Task: estimate the HSE06@PBE result for a neutral vacancy on the O sublattice (V_O) (next to 3 In and 1 Zn) in ZnGaInO4 (No. 160) (simulation box of 28 atoms).
Answer: calculated widest DOS gap near the Fermi level E_F 1.739 eV and calculated occupied-unoccupied gap 1.739 eV
As measured, undoped ZnGaInO4 (phase not stated) has a band gap of 3.4 eV.

Task: estimate the PW91 result for a (11-20)-oriented CuCo surface (No. 187) (8.6 Å thin film).
Answer: electronic density of states near the Fermi level (within about 0.2 eV) 1.090 states/eV per atom, degree of spin polarisation around E_F -68.66 % and highest spin magnetic moment among all atomic sites 1.757 Bohr magnetons

Task: estimate the DFT-PBEsol result for a (010)-oriented NbTiO4 surface (No. 30) (9.3 Å thin film).
Answer: magnetic moment 0.00 μB per atom

Task: estimate the SevenNet-0 (machine-learned potential) result for ordered Hf0.5Zr0.5O2 (No. 88).
Answer: mixing enthalpy with respect to P42/nmc ZrO2 and P42/nmc HfO2 -1.415 meV/atom